CaCo2Si2 (space group I4/mmm), +2% uniaxial strain along [110]
functional: MACE-MPA-0 (machine-learned potential)
elastic strain energy: 2.939 meV per atom
tension-positive uniaxial stress: 3.031 GPa

BaBi2O4 (space group C2/m), +2.4% biaxial strain in the (100) plane
functional: rVV10
elastic strain energy: 4.819 meV per atom
average in-plane stress (tensile positive): 1.589 GPa

TiSnS4 (space group P3m1), -1% biaxial strain in the (0001) plane
functional: rVV10
elastic strain energy: 2.098 meV per atom
average in-plane stress (tensile positive): -1.560 GPa

beta-Ga2Se3 (space group Cc), +1.6% biaxial strain in the (001) plane
functional: optB88-vdW
elastic strain energy: 2.750 meV per atom
average in-plane stress (tensile positive): 1.149 GPa

ordered Cu2ZrSe1.5S1.5 (space group Cm), -4.5% biaxial strain in the (001) plane, other dimensions held
functional: PBEsol
elastic strain energy: 41.63 meV per atom
average in-plane stress (tensile positive): -8.412 GPa

ordered Cd0.2Hg0.4Zn0.4Se (space group R3m), +3.6% biaxial strain in the (0001) plane, other dimensions held
functional: r²SCAN+D4
elastic strain energy: 24.30 meV per atom
average in-plane stress (tensile positive): 3.820 GPa

Ag3TiF7 (space group R3m), +1% uniaxial strain along [11-20]
functional: PBEsol
elastic strain energy: 0.134 meV per atom
tension-positive uniaxial stress: 0.317 GPa

ScInS2 (space group R3m), -1.2% biaxial strain in the (0001) plane
functional: r²SCAN
elastic strain energy: 2.570 meV per atom
average in-plane stress (tensile positive): -1.375 GPa